Calculated properties

Calculations on a Ta atom (bonded to 5 Cl, and to O of the surface) of intact adsorbed TaCl5 on clean monoclinic HfO2(-111) slab (coverage 0.76 × 10¹⁴ cm⁻²) with HSE06 ΔSCF on r2SCAN+rVV10 geometries (remark: its lab check passed, but had no case like this; its calibration, in a metal, may not carry over; less sure for a transition metal in a compound) yield a core-level Ta 4f7/2 binding energy (from the vacuum level of the adsorbate-free surface, calibrated to one measured line) of 32.16 eV.
Calculations on nickel-site palladium (Pd_Ni) in Al3Ni2 (No. 164) with DFT-r2SCAN (remark: not checked against measurements) yield a solution energy (against bulk Pd and bulk Ni) of -0.21 eV.
With DFT-r2SCAN, we obtain for yttrium solute at the Σ3[1-10](112) symmetrical tilt grain boundary in body-centered cubic molybdenum (Mo substitutional site, 1.4 Å off the boundary plane, 1 solute/0.73 nm²) (remark: this method missed its lab check) a segregation energy from a substitutional site in bulk Mo (negative if bound) of -0.20 eV.
With DFT (LDA), we obtain for magnesium-doped HfO2 in the polar Pca2_1 phase, Mg on 6.25% of cation sites with compensating V_O on 3.12% of O sites ((111) thin film, in-plane biaxial strain +2%, one Hf30Mg2O62 quasirandom supercell, homogeneous ferroelectric switching along the polar/spacer layer-exchange path) (remark: not checked against measurements) an energy of the reversed state relative to the start, with the dopants left in place of 32.1 meV per formula unit and a spontaneous polarization (half the charge switched along c) of 44.3 μC/cm².
Calculations on a gain peak (mostly the scissor of NH2 bonded to Si; the lower in wavenumber of 2 such) in the infrared difference spectrum (after less before, reacting groups only, field normal to the surface, 20 cm-1 line width) of the step N-H* + HfBr4 → N-HfBr3* + HBr on (0001) face of beta-Si3N4 carrying 6.0 NH2 sites and 6.0 NH sites per nm² (1.5 nm² per periodic cell) with r2SCAN+rVV10 (remark: such values missed their lab check in r2SCAN+rVV10; the product may have lower forms) yield a harmonic wavenumber of 1561 cm-1.
With optB88-vdW on rev-vdW-DF2 geometries, we obtain for an ordered monolayer of the thiol C11H25NS (R-SH → RS* + ½ H2, R = 11-aminoundecyl) on pristine (111) facet of Al (grafting density 3.63 molecules/nm², 1 per simulation cell) (remark: not checked against measurements; a thicker slab binds a little more weakly) a reaction energy per molecule (from the uncoated surface and the gas, negative if favourable) of -2.61 eV.
Calculations on the reaction NiCp(NO)* → Ni(cyclo[CCHCHCHCH])(NO)* + H* on Al/Ni-terminated NiAl(110) precovered with 3.0 (Cp) per nm² (slab cell with a surface area of 1.64 nm²) with rev-vdW-DF2 (remark: this method missed its lab check on clean surfaces' barriers; any barrier to entering the layer is left out) yield an energy of the transition state relative to the gas-phase reactant of 0.25 eV.
With DD-r2SCAN, we obtain for a sulfur–gallium defect pair (S_As–Ga_As) in zinc-blende gallium arsenide (No. 216) (lowest-energy structure taken separately for each charge) a relaxation volume (charge -1, Fermi level at the valence band top) of 2.1 Å³, a relaxation volume (charge -1, Fermi level at the conduction band bottom) of -16.1 Å³, a slope of the formation energy with tensile biaxial strain in the (001) plane (charge -1, Fermi level at the valence band top, minimum over orientations) of -15 meV/%, a slope of the formation energy with tensile biaxial strain in the (001) plane (charge -1, Fermi level at the valence band top, maximum over orientations) of -3 meV/%, a slope of the formation energy with tensile strain under uniaxial stress along [110] (charge -1, Fermi level at the valence band top, minimum over orientations) of -11 meV/% and a slope of the formation energy with tensile strain under uniaxial stress along [110] (charge -1, Fermi level at the valence band top, maximum over orientations) of 0 meV/%.
With DFT-r2SCAN, we obtain for an unsupported Ø 1.67 nm nanowire with [110] axial orientation, made of rhodium (No. 225) (43 atoms per unit cell, T = 300 K, transport along the wire axis) (remark: not checked against measurements; magnetic here, unlike the bulk, perhaps spuriously; functionals differ widely on its moments) a ballistic conductance of 42.4 G₀, a ballistic conductance per cross-sectional area of 1.49 ×10¹⁵ S/m², a ratio to the bulk's ballistic conductance per area of 0.645, a ratio to the bulk's conductivity (at the same constant relaxation time) of 0.385 and a share of the ballistic conductance in the majority spin channel of 51 %.
Calculations on the band of the Si-O stretch of OH bonded to Si (mixed with the bend of OH bonded to Si; motion of the slab's own bonds; the higher in wavenumber of 2 such; 3 modes per cell) at the reacting site before the step O-H* + HfCl4 → O-HfCl3* + HCl on Si0.5Ge0.5(100), with OH on each dimer's Si and H on its Ge, on alternate sides of the row (1.2 nm² cell) with r2SCAN+rVV10 (remark: one random arrangement of the alloy) yield a harmonic wavenumber of the band's lowest mode of 880 cm-1 and a harmonic wavenumber of the band's highest mode of 884 cm-1.
With DFT-HSE06, we obtain for polar orthorhombic (Pca21) ZrO2 with Si on 3.12% of the cation sites and Sn on 3.12% of the cation sites (stress-free, one quasi-random Zr30SiSnO64 cell, single domain, axis 1 the long one and 3 along the polarization as counted from fluorite) (remark: not checked against measurements) an elastic constant C11 of 274 GPa, an elastic constant C22 of 381 GPa, an elastic constant C33 of 381 GPa, an elastic constant C23 of 128 GPa, an elastic constant C13 of 74 GPa and an elastic constant C12 of 106 GPa.
Calculations on B on Si's site next to a vacancy of O in HfSiO4 (I41/amd) (charge +2, spin 1/2, about Cs symmetry, nucleus: Hf with 7 O at 2.08 to 2.25 Å, 2.25 Å from the atom with the most spin) with DFT-HSE06 yield a net spin on the atom (in its Voronoi cell) of -0.011 electrons, a net p spin on the atom (in its PAW sphere) of -0.001 electrons and a net d spin on the atom (in its PAW sphere) of -0.009 electrons.
Calculations on the intermediate in the aqueous oxidation of the Si-Si bond of SiH(SiH3)2-SiH3 (a cluster model of silicon) by HO2⁻ (no further explicit waters, etchant at 1 mol/L, multistep oxidation; at this point: adduct) with B3LYP-D4/C-PCM yield a Si-Si distance (bond to the leaving group) of 2.358 Å, a Si-O distance (new bond) of 1.860 Å and an angle between the new bond and the bond to the leaving group of 87 degrees.
With harmonic transition-state theory on r2SCAN+rVV10//rev-vdW-DF2, we obtain for the reaction AlCpCl2* → AlCpCl* + Cl* on Al-terminated D023-ZrAl3(110) (remark: the same calculation in rev-vdW-DF2 missed its lab check on barriers) a log10 of the forward rate constant in s⁻¹ (200 °C) of 11.7, a log10 of the forward rate constant in s⁻¹ (300 °C) of 11.9, a log10 of the forward rate constant in s⁻¹ (400 °C) of 12.0, a log10 of the backward rate constant in s⁻¹ (300 °C, per site at unit coverages) of 11.4 and a log10 of the reaction probability per collision from the gas (300 °C) of 0.0.
Calculations on cobalt diffusing by the vacancy mechanism in Al3Ru2 (No. 139) (occupying the Al lattice site, associated with a missing Al atom) with DFT-r2SCAN yield a Bader charge of Co (at the transition state) of -0.30 e, a magnetic moment of Co (at the transition state) of 1.97 μB, a relaxation volume (at the transition state) of -7.9 Å³, a shortest Co-Ru distance (at the transition state) of 2.48 Å and a shortest Co-Al distance (at the transition state) of 2.51 Å.
With DFT-HSE06, we obtain for a vacancy–lanthanum defect pair (V_O–La_Zr) in monoclinic zirconia (charge -2, spin 1/2, on the O site with 3 Zr at a mean 2.09 Å, about C1 symmetry, nucleus: Zr with 6 O at 2.05 to 2.35 Å, 3.31 Å from the atom with the most spin) a net spin on the atom (in its Voronoi cell) of -0.028 electrons, a net s spin on the atom (in its PAW sphere) of -0.006 electrons and a net d spin on the atom (in its PAW sphere) of -0.026 electrons.
With DD-r2SCAN, we obtain for a sodium–hafnium defect pair (Na_i–Hf_Si) in quartz (silica) (No. 154) (spin magnetic moments of 1 and 0 μB in charge states 0 and -1, respectively) (remark: one charge is never the lowest (negative U); such values missed their lab check) a vertical photoionization energy (electron release from charge -1) of 6.13 eV and a vertical emission energy if radiative (hole capture at charge -1) of 4.45 eV.
Calculations on a surface O atom (bonded to 2 H and Ta; donating an H bond to O; 2.3 Å below the adsorbate-free surface's top heavy atom) beside the adsorbed product of the step O-H* + O-TaCl4* → (O)2TaCl3* + HCl (earlier: TaCl5 binds at O-H and loses Cl as HCl) on amorphous Ta2O5 with 4.7 OH per nm² (coverage 0.79 per nm²) with r2SCAN+rVV10 (remark: one small patch, and a learned potential made the glass; the surface is metastable, as it has a lower form; the product may have lower forms) yield a shortest bond length O-H of 0.97 Å, a longest bond length O-H of 0.98 Å, a bond length O-Ta of 2.32 Å and a hydrogen-bond length from H to its acceptor (donated to O) of 2.15 Å.
With HSE06 ΔSCF on r2SCAN+rVV10 geometries, we obtain for a surface O atom (bonded to H and 2 Ti; donating an H bond to O; 1.2 Å below the adsorbate-free surface's top heavy atom; one of 2 alike) beside the adsorbed product of the step O-H* + Zr(NMe2)4 → O-Zr(NMe2)3* + HNMe2 on hydroxylated (001) surface of anatase TiO2 with 4.7 terminal OH groups per nm² (coverage 0.78 × 10¹⁴ cm⁻²) (remark: its lab check passed, but had no case like this; the real surface's full reconstruction is left out; the product may have lower forms) a core-level O 1s binding energy (from the vacuum level of the adsorbate-free surface, calibrated to one measured line) of 536.70 eV and a core-level O 1s binding-energy shift (relative to the substrate's own line) of 0.94 eV.
With rev-vdW-DF2, we obtain for a stack of 6 WSe2 monolayers in AbA BcB CaC BcB AbA BcB order (stacking listed bottom to top, anions in uppercase) (remark: not checked against measurements; sensitive to the choice of valence shells) a spacing between the facing atomic planes of layers 1 and 2 (from the bottom) of 3.183 Å, a spacing between the facing atomic planes of layers 2 and 3 (from the bottom) of 3.183 Å, a spacing between the facing atomic planes of layers 3 and 4 (from the bottom) of 3.184 Å, a spacing between the facing atomic planes of layers 4 and 5 (from the bottom) of 3.184 Å and a spacing between the facing atomic planes of layers 5 and 6 (from the bottom) of 3.184 Å.
With LAK on r2SCAN geometries, we obtain for an O atom (bonded to 2 In and 1 Ga; 3.68 Å from the defect) at interstitial H (charge +1; as a hydroxyl; nearest metals In at 2.4 Å, In at 2.4 Å, In at 2.8 Å, In at 2.9 Å and In at 2.9 Å) in amorphous In-Ga oxide (In:Ga = 3:1) (remark: such values missed their lab check; a learned potential made the glass) a quadrupole coupling C_Q of ¹⁷O of 5.06 MHz.
Calculations on a Si atom (in Cl5Si2; bonded to 2 Cl and Si, and to O of the surface) of reacted Si2Cl6 (split into Cl5Si2 (on O) and Cl (on Zn)) on (0001) face of wurtzite-structure ZnO after hydroxylation, carrying 5.6 OH bridges per nm² (coverage 0.92 × 10¹⁴ cm⁻²) with r2SCAN ΔSCF on r2SCAN+rVV10 geometries (remark: its lab check passed, but had no case like this; the slab has an unscreened polarization field; the slab's own field lowers the top's lines by roughly 0.2 eV against the substrate's; other products may be lower) yield a core-level Si 2p3/2 binding energy (from the vacuum level of the adsorbate-free surface, calibrated to one measured line) of 105.69 eV.
Calculations on the aqueous cleavage of the Si-B bond of SiF3-BH3⁻ (a cluster model of boron-doped silicon) by water (associative pathway in pure water, 3 extra explicit H2O) with DLPNO-CCSD(T)/CBS//B3LYP-D4 plus ωB97M-V/SMD solvation (remark: this method missed its lab check) yield a Gibbs energy barrier at 25 °C (largest rise from the reactants or any minimum reached first) of 147.4 kJ/mol and a log10 of the Eyring rate per bond in s⁻¹ (25 °C, in pure water) of -13.0.
With r2SCAN+rVV10, we obtain for the reaction Cl(g) → Cl(surface) on Cl/Au(100) with 5.9 Cl atoms nm⁻² adsorbed on the originally clean surface (1.34 nm² slab cell) (remark: this method missed its lab check) a mean reaction energy (from zero up to this coverage) of -2.80 eV.